Calculated properties

GaInLi2S4 [I-4] was studied in r2SCAN+D3(BJ)-ATM, where its me* equals 0.35 m_0.